| crystal | case | functional | remark | activation energy for permeation, from the gas phase to the top of the easiest path through the glass [eV] | ETS − E_min for diffusion (TS: highest point of the easiest path through the glass, min: lowest-energy site) [eV] |
|---|---|---|---|---|---|
| amorphous SiO2 of low density | one HF molecule, at one cell's bottleneck, centred 2.9 Å from the nearest atom of the undisturbed glass, closest contact H to O 2.25 Å | r2SCAN on r2SCAN+rVV10 geometries | not checked against measurements; the glass is a bond-switching model; a lower path may be missing | -0.14 | 0.23 |